Simulation summary

formula; system; functional; remark; impurity segregation energy with respect to the substitutional position in bulk Ru (negative = attractive) [eV]
hcp-Ru STGB (101̄1)[12̄10] with Sn solute; solute at the Ru site with the most free volume, 1 atom per 0.66 nm²; r²SCAN; this method missed its lab check; -0.23